Calculated properties

| Formula | Space group | System | Theory | Remark | Result |
|---|---|---|---|---|---|
| Ca5Ge3 | I4/mcm | neutral Ca vacancy (5-fold site), 32-atom cell | r²SCAN | doubtful: the average over energy may be far from the value at the Fermi level itself, and can even change the other way | D(E) averaged from about 0.4 eV below to about 0.4 eV above EF 0.499 states/eV per atom |
| ZrNbFe2AsP | Pmn21 | - | MS0 | doubtful: it includes the strain energy of another functional's geometry | formation energy per atom -0.7 eV/atom |
| Ta₃W₂N₅ | Amm2 | neutral missing nitrogen atom (site 1 of 5), 50-atom cell, from the pure elements | r²SCAN | - | formation energy E_f 2.3 eV |
| Sc4Ga3Ge | Pmm2 | neutral Sc-on-Ga antisite (site 1 of 3), 32-atom cell | r²SCAN | - | mean outward displacement of first-shell atoms from the defect site 0.135 Å; largest displacement of a host atom 0.189 Å |
| Cu₄Si(110) slab | I4/m | 11.9 Å film | PET-OMat-S (machine-learned potential) | - | surface energy per unit area 1.6 J/m² |
| Ca₅AuSi₂ | Fmmm | hafnium on the calcium site (site 2 of 3), 1 in 20 | r²SCAN | - | unit-cell parameter a 10.64 Å; b 10.74 Å; unit-cell parameter c 14.97 Å; ⟨dNN⟩ (dopant site, 5-fold coordination) 2.851 Å; volume change per atom -1.954 % |
| TaNi₇ | Fm3̄m | neutral missing nickel atom (next to 12 Ni), 32-atom cell | r²SCAN | - | D(E) averaged from about 0.4 eV below to about 0.4 eV above EF 0.807 states/eV per atom; spin polarization near the Fermi level -62.32 %; total spin moment ms of the cell 8.615 μ_B; highest spin moment of any atom 1.014 μ_B |
| TiSn₄S₉Se | Cm | 2D form, 2 layers | LDA | - | CBM depth below vacuum 6.1 eV |
| AlB₃N₄ | R3m | - | BEEF-vdW | doubtful: it includes the strain energy of another functional's geometry | formation energy per atom -0.9 eV/atom |
| MgLaNi₂Si₂ | P3̄m1 | neutral missing silicon atom, 24-atom cell, from the pure elements | PBEsol | - | formation energy E_f 2.2 eV |
| Ruddlesden–Popper Sr₃Ti₂O₇ | - | lead on the strontium site (12-fold site), 1 in 12 | HSE06 | doubtful: it includes the strain energy of another functional's geometry | substitutional energy 4.7 eV |
| TiVO₄ | I4₁md | arsenic on the oxygen site (next to 1 Ti and 2 V), 1 in 24 | r²SCAN | - | D(E) averaged from about 0.4 eV below to about 0.4 eV above EF 0.217 states/eV per atom; spin polarization near the Fermi level 98.99 %; total spin moment ms of the cell 9 μ_B; highest spin moment of any atom 1.470 μ_B |
| Fe₄Co(010) slab | Fmmm | 4.0 Å film | HSE06 | - | calculated band gap 0.0 eV |
| ScPdZn₄ | F4̄3m | neutral scandium on the zinc site, 24-atom cell, from the pure elements | SG4 | doubtful: it includes the strain energy of another functional's geometry | formation energy E_f 1.1 eV |
| CrGe₂F₆ | P1̄ | - | r2SCAN+rVV10 | - | magnetic moment 0.4 μ_B/atom |
| Zr2TaGe2 | P4/mbm | (100) surface, 10.4 Å film | r2SCAN+SOC | doubtful: it includes the strain energy of another functional's geometry | surface energy per unit area 2.5 J/m² |
| TiIn | - | (001) film, about 10 Å thick ({10-10} on the underlying hexagonal axes), with Au for the outermost In | r²SCAN | - | magnetic moment 0.7 μ_B/atom |
| GaAl₂AsSb₂(100) slab | I4̄m2 | 6.4 Å film | r2SCAN+D3(BJ)-ATM | - | CBM depth below vacuum 4.8 eV |
| MgZn2O3 | Cc | (010) surface, 4.8 Å film | BEEF-vdW | doubtful: it includes the strain energy of another functional's geometry | surface energy per unit area 1.2 J/m² |
| Rh₃Sn(100) slab | I4/mmm | 4.0 Å film | r2SCAN+rVV10 | - | D(E) averaged from about 0.2 eV below to about 0.2 eV above EF 1.500 states/eV per atom |
| W₅Mo₃ | P4/mmm | - | r²SCAN | - | average volume per atom 16 Å³/atom |
| Mo₂GaC MAX phase | P6₃/mmc | boron on the carbon site, 1 in 8 | MACE-MPA-0 (machine-learned potential) | - | substitutional energy -0.5 eV |
| CaSc₂SiN₄ | Cmcm | neutral missing calcium atom, 48-atom cell | r²SCAN | - | calculated largest energy gap near the Fermi level 1.688 eV; calculated gap between the highest occupied and lowest unoccupied levels 0.000 eV |
| Ga₂PAs | Pmc2₁ | - | r²SCAN | - | average volume per atom 21 Å³/atom |
| Sr2Ag | C2/m | (110) surface, 12.0 Å film | mTASK | - | D(E) averaged from about 0.2 eV below to about 0.2 eV above EF 0.669 states/eV per atom |
| DyPd₂In | Fm3̄m | - | PBEsol | - | calculated band gap 0.0 eV |
| Na₃AuIn₂ | Fd3̄m | neutral native indium interstitial, 24-atom cell | r²SCAN | - | D(E) averaged from about 0.4 eV below to about 0.4 eV above EF 0.318 states/eV per atom |
| HgZn₂S₃(010) slab | Cmc2₁ | 10.2 Å film | HSE06 | - | calculated minimum direct band gap 2.036 eV |
| CaNi₄Sn₂(101) slab | I4/mcm | 13.6 Å film | HSE06 | - | calculated band gap 0.0 eV |
| Hf3Rh2In3 | P-62m | - | vdW-DF-C09 | - | D(E) averaged from about 0.4 eV below to about 0.4 eV above EF 0.465 states/eV per atom |
| Ta₃TeI₇ | P6₃mc | - | r2SCAN+D3(BJ) | - | average electron effective mass 0.96 m_0 |
| ZrWO₄ | I4₁/amd | - | PBEsol | - | elastic modulus C33 520.0 GPa; elastic modulus C44 100.5 GPa; Voigt-Reuss-Hill Poisson ratio ν_VRH 0.348; longitudinal wave speed cL in a polycrystal 6.752 km s⁻¹; polycrystalline transverse sound velocity 3.261 km s⁻¹; elastic Debye temperature θD 502.1 K |